Calculated properties

When an O vacancy decorated with 2 H atoms in the interfacial region of Al2O3 on Al0.25Ga0.75N(0001) (0.8 Å into amorphous Al2O3 from interface 1 (Ga face, (0001), of Al0.25Ga0.75N)) is calculated with HISS (remark: one site in one model; a metastable level in HSE06; the passivant doesn't stay bonded at the defect; includes a wider rearrangement of the stack; its depth differs with its charge; the same calculation in HSE06 missed its lab check), the +4/+3 CTL relative to the Al0.25Ga0.75N VBM is 3.08 eV and the +3/+2 CTL relative to the Al0.25Ga0.75N VBM is 1.27 eV.
When N_O near the SiO2/Al0.25Ga0.75N polar-face interfaces (a-SiO2, 5.6 Å from interface 1 on metal-polar Al0.25Ga0.75N(0001), site with 2 Si neighbours) is calculated with HSE06 hybrid DFT (remark: one site in one model; this method missed its lab check), the +1/0 CTL relative to the Al0.25Ga0.75N VBM is 0.43 eV, the conduction band minimum of Al0.25Ga0.75N minus the (+1/0) charge transition level is 3.29 eV, the (+1/0) charge transition level above the a-SiO2 VBM is 1.45 eV, the EC − Et (+1/0, a-SiO2) is 6.02 eV, the 0/-1 CTL relative to the Al0.25Ga0.75N VBM is 2.54 eV and the conduction band minimum of Al0.25Ga0.75N minus the (0/-1) charge transition level is 1.18 eV.
We ran TASK on a V_N–O pair near the Si3N4/Al0.25Ga0.75N heterointerface on the polar faces (1.4 Å into amorphous Si3N4 from interface 2 (N face, (000-1), of Al0.25Ga0.75N)) (remark: one site in one model; a metastable level in HSE06; the same calculation in HSE06 missed its lab check) and found that its +1/0 CTL relative to the Al0.25Ga0.75N VBM is 3.66 eV and its 0/-1 CTL relative to the Al0.25Ga0.75N VBM is 2.09 eV.